First-principles data

gaseous SiF3I (name: trifluoroiodosilane) was studied in PBE0-D3(BJ)//ωB97X-D3(BJ), where its IE_v equals 10.73 eV and its first adiabatic ionization energy equals 10.31 eV. an O-vacancy defect with 2 added H near the interface of amorphous SiO$_{2}$ on amorphous InGaZnO$_{4}$, model 2 (a-InGaZnO$_{4}$ side of interface 2, d = 1.3 Å) was studied in HISS (remark: one site in one model; shallow levels aren't counted; the passivant doesn't stay bonded at the defect), where its stable charge state q at E$_{F}$ = E$_{V}$ (amorphous InGaZnO$_{4}$) equals 4 e and its stable charge q with the Fermi energy at the amorphous InGaZnO$_{4}$ conduction-band edge equals 2 e. Within HSE06 on r2SCAN geometries, a Zn atom (bonded to 4 O at 1.91 to 2.00 Å) in a-In–Ga–Zn–O with cation ratio In:Ga:Zn = 4:2:3 (defect-free, melt-quenched sample 4) (remark: such values missed their lab check; a learned potential made the glass) is found to have a nuclear quadrupole coupling constant C_Q of ⁶⁷Zn of -18.5 MHz. Within scalar-relativistic Hartree-Fock, a free pair of neutral iodine and hafnium atoms (lowest electronic state found, head-on collision, vs. center-of-mass energy) (remark: not checked against measurements; lacks spin-orbit coupling, which matters here) is found to have a minimum approach distance at an energy of 1 eV of 2.153 Å, a minimum approach distance at an energy of 3 eV of 2.059 Å, a minimum approach distance at an energy of 10 eV of 1.864 Å, a minimum approach distance at an energy of 30 eV of 1.607 Å, a minimum approach distance at an energy of 100 eV of 1.283 Å and a minimum approach distance at an energy of 300 eV of 1.004 Å. Within r2SCAN on HSE06 geometries, an aluminum-on-hafnium substitution complexed with a fluorine-on-oxygen substitution (AlHf–FO) in monoclinic HfO$_{2}$ (charge +1, spin 1/2, on the O site with 3 Hf at a mean 2.08 Å, about C1 symmetry, nucleus: O with 3 Hf at 2.05 to 2.15 Å, 2.67 Å from the atom with the most spin) (remark: a lower, rearranged state exists; the sign means little, as η is near 1) is found to have an electric quadrupole interaction constant eQV_zz/h of O-17 of 0.72 MHz. the reactant complex of the gas-phase reaction Hf(CH3O)3Cp + Si(OH)2(OSiH3)2 → Hf(OSi(OH)(OSiH3)2)(CH3O)2Cp + CH3OH (singlet; second reactant: a molecular model of a geminal silanol; surface modeled: silica) was studied in PW6B95-D3(BJ)//ωB97X-D3(BJ) (remark: not checked against measurements), where its H$_{rel}$ (298 K, separated reactants as zero) equals -71.2 kJ/mol. Within r2SCAN+rVV10, the reaction Si-OH + HF → Si-F + H2O of one molecule with one Si-OH bond in amorphous Si$_{36}$O$_{75}$H$_{6}$ cell representing SiO$_{2}$ with one OH per six silicon atoms (for a single site chosen for its low-energy transition state, bond length 1.62 Å, the Si under attack bound to 4 O and the departing O to 1 H and 1 Si at 122° to that bond) (remark: the glass is a bond-switching model; counted from a lower form of the glass) is found to have a zero-point correction ΔE$_{ZPE}$ for the intact molecule adjacent to the bond before reaction (vs. isolated molecule and pristine glass) of 0.07 eV and a vibrational zero-point term in the reaction energy (starting from the free molecule and the gas-free glass, ending with the by-product as free gas) of 0.01 eV. Within rev-vdW-DF2, the reaction Ir(EtCp)(cod)* → Ir(cyclo[C(CHCH3)CHCHCHCH])(cod)* + H* on Ir(211) (cod: 1,5-cyclooctadiene) (remark: this method puts whole depositions too far uphill) is found to have a reaction energy with each species adsorbed separately of -0.94 eV. Within ωB97X-D3(BJ), the gas-phase ligand exchange Ru(EtCp)(dmpd) + AlH3 → RuH(EtCp) + AlH2(dmpd) (dmpd: 2,4-dimethylpentadienyl) is found to have a reacting Ru-C bond length in reactant 1 of 2.13 Å, a Mayer bond index for the Ru-C bond that reacts in the first reactant of 2.96, a Hirshfeld charge of Ru in the first reactant of 0.34 e, a reacting Al-H bond distance in reactant 2 of 1.59 Å, an Al–H Mayer bond order in the second reactant (reacting bond) of 0.95 and a Hirshfeld partial charge on the Al atom of the second reactant of 0.49 e. Within RPBE//r2SCAN+rVV10, the reaction P(SiH3)3(g) + Cl* → P(SiH3)2* + SiH3Cl(g) (exchange with a surface group; the two bonds swap partners) at a surface Si atom on Cl-covered Si(111) (1.15 nm² cell) (remark: not checked against measurements) is found to have an E$_{a}$ (from the adsorbed state) of 4.31 eV, a ΔE$_{TS}$ (vs. separated reactants) of 4.47 eV, a reverse activation barrier E$_{a}$,r with respect to the adsorbed products of 3.04 eV and a largest energy rise from any state to any later state along the reaction coordinate, including product desorption of 4.47 eV. Within LC-ωPBE + transition-state theory with a kT/h prefactor, a Si dangling bond (backed by two Si and one Ge, a model of the Pb1 centre) near the interface of SiO$_{2}$ on pseudomorphic Si$_{0.75}$Ge$_{0.25}$(001) with the in-plane lattice constant of Si (1.0 Å into the Si0.75Ge0.25 from interface 1, total charge 0, reaction: Si• + HCl → Si-Cl + H) (remark: one path at one site in one model; a route with other bond changes is lower; not checked against measurements) is found to have a log₁₀ of the forward reaction rate (s⁻¹) including zero-point energy at 125 °C of -8.3, a log₁₀ of the forward reaction rate (s⁻¹) including zero-point energy at 400 °C of 0.6, a zero-point-corrected log10 of the reverse reaction rate in s⁻¹ at 125 °C of 4.7 and a zero-point-corrected log10 of the reverse reaction rate in s⁻¹ at 400 °C of 8.3. the gas-phase dissociation CoMe(CO)2 → Co(CO)2 + CH3 was studied in CCSD(T)//ωB97X-D3(BJ) (remark: not checked against measurements), where its bond strength (BDE, 0 K) equals 1.75 eV.